DFT results

compound; symmetry; case; functional; remark; full width at half maximum of the emission band at 0 K for hole capture at charge -4 [eV]
hafnium dioxide (HfO₂); Pca2₁; Ta_Hf defect, M_tot = 0 μ_B at q = -3, M_tot = 1 μ_B at q = -4; HISS; such values missed their lab check; 0.40